{"compound": "WSSe", "space_group": "R3m, no. 160", "system": "nanosheet, 3L", "method": "DFT (LDA)", "remark": "doubtful", "CBM effective mass [m0]": 0.66}